Computed values

PBEsol ΔSCF on HSE06 geometries predicts that an added P atom (bonded to 1 O at 1.64 Å and 2 Si at 2.29 Å; 1.1 Å into the Si from the interface) at a Si dangling bond (backed by two Si and one O) with P in place of the Si (charge 0; 1.1 Å into the Si from the interface) in a stack of SiO₂ on (001)-oriented Si (remark: atoms' shifts narrowly missed their lab check; one small model of the interface) has a Si-VBM-referenced P 2p3/2 binding energy Eb with single-line calibration to experiment of 129.94 eV.